Simulation summary

r²SCAN predicts that a Ga atom (bonded to 4 O; to 5 O without the defect; 2.49 Å from the defect) at an O vacancy (charge +2; the missing O was bonded to 3 Ga; nearest metals Ga at 1.6 Å, Ga at 2.5 Å, Ga at 2.7 Å, Ga at 3.2 Å and Ga at 3.3 Å) in Ga2O3 in the amorphous phase (remark: such values missed their lab check; a learned potential made the glass) has a quadrupole coupling C_Q of ⁷¹Ga of -17.8 MHz and a field-gradient asymmetry η of 0.42.